Computed values

W2Fe2Ca3O12 (#6) | r2SCAN+U (remark: has imaginary modes) | min. phonon freq. (imag. as negative) -107 1/cm | max. phonon frequency 895 1/cm | highest zone-centre LO frequency 895 1/cm